Calculated properties

When a bilayer of WSSe (Se-W-S from the bottom) on MoSe2 midway between AbA BaB and AbA CbC stacking (sites lettered from the bottom, anions in capitals, strained to a common lattice) is calculated with RPA@PBEsol on r2SCAN+rVV10 geometries (remark: not checked against measurements; sensitive to the layer spacing, which this method didn't relax), the energy relative to AbA BaB stacking is 24.65 meV per unit cell.